{"compound": "GeSiO4", "space_group": "Cmmm", "system": "+1% biaxial strain in the (001) plane", "method": "r2SCAN", "strain-induced change in total energy [meV/atom]": 2.195, "mean in-plane normal stress in the tension-positive convention [GPa]": 4.600}
{"compound": "CoPt2", "space_group": "#71", "method": "HSE06", "remark": "doubtful: the run may have ended in a false, metastable or unconverged electronic or spin state", "magnetization M [μB per atom]": 0.97}
{"compound": "cotunnite (lead dichloride)", "space_group": "#62", "method": "PBEsol", "B0 [GPa]": 28, "experiment": "bulk modulus 34 GPa"}
{"compound": "Pd3AuSn2", "space_group": "#164", "method": "LDA", "DOS near EF (about ±0.2 eV) [states/eV per atom]": 0.340}
{"compound": "RbNiH", "space_group": "#63", "method": "HSE06", "remark": "doubtful: the cells may be in different spin or electronic states, so their differences needn't come from the stated change", "lowest ω_opt(Γ) (< 0 if imaginary) [cm-1]": 28.81}
{"compound": "SnZn3TeSe3", "space_group": "#6", "method": "r2SCAN", "remark": "doubtful", "harmonic mean of the directional hole effective masses [mₑ]": 0.689}
{"compound": "Nb5VMo2", "space_group": "#5", "system": "-4.5% uniaxial strain parallel to [100]", "method": "r2SCAN", "lattice constant a [Å]": 5.293, "cell length b [Å]": 9.310, "c lattice constant [Å]": 5.712, "crystal density [g/cm³]": 8.815, "average nearest-neighbor distance [Å]": 2.646, "d_min(Mo–first shell) [Å]": 2.640}
{"compound": "RaMgPH", "space_group": "P3m1", "system": "+1% biaxial strain in the (0001) plane", "method": "r2SCAN", "remark": "without LO-TO splitting", "highest Γ-point phonon frequency [cm-1]": 1027}